First-principles data

* K$_{4}$ZnNiSe$_{4}$ (space group C2/m, monoclinic): HSE06 hybrid DFT ρ 3.629 g/cm3, average nearest-neighbor distance 2.800 Å, lattice constant a 10.36 Å, lattice parameter b 7.614 Å, lattice parameter c 7.404 Å, ∠(a, c) of the conventional cell 110.9 deg
* InGa$_{5}$As$_{6}$ (space group P31m, trigonal), uniaxial strain ε = -3% along [11-20]: r2SCAN meta-GGA lowest Γ-point phonon frequency excluding acoustic modes (imaginary reported as negative) 55.13 cm-1
* isokite (CaMgPO$_{4}$F), shear strain of +1.12% between the [100] and [010] directions: r2SCAN meta-GGA (remark: without LO-TO splitting) highest optical phonon frequency at Γ 1067 cm-1
* Pb$_{3}$CdSSe$_{3}$ (space group Cm, monoclinic): HSE06 hybrid DFT mean Cd-site bond distance (CN = 6) 2.879 Å